Formula  Space group  System  Theory  Average outward breathing displacement of the defect's nearest neighbours [Å]  Maximum host-atom displacement [Å]
2H-WS2  P63/mmc  neutral S vacancy, 24-atom cell  r²SCAN+D3(BJ)  -0.043  0.049
Zn5Pd5YLa  P3m1  neutral antisite Zn on the Pd sublattice (next to 3 La, 3 Pd and 6 Zn), 36 atoms/cell  GGA-PBEsol  -0.007  0.072
Nb2TaTiC2  P3m1  neutral Ti vacancy, 24 atoms/cell  GGA-PBEsol  0.080  0.080
La3Al3N2O6  Cm  neutral La-on-Al antisite (3-fold site), 28-atom cell  GGA-PBEsol  0.176  0.613